Simulation summary

Compound	System	Method	Remark	Zr 3d5/2 binding energy (referenced to the vacuum level of the adsorbate-free surface, calibrated to one measured line) [eV]
ZrO2(-111) (monoclinic, hydroxylated, bridging OH at 4.5 nm⁻²)	surface Zr atom (bonded to 6 O, and to N of the adsorbate; 1.5 Å below the adsorbate-free surface's top heavy atom; one of 2 alike) beside intact adsorbed Sn(NMe2)4, 0.75 nm⁻² coverage	r2SCAN ΔSCF on r2SCAN+rVV10 geometries	its lab check passed, but had no case like this; its calibration, in a metal, may not carry over; a bond of the surface opens; less sure, as electrons probably drifted into a level that the hole pulls down; less sure for a transition metal in a compound	186.00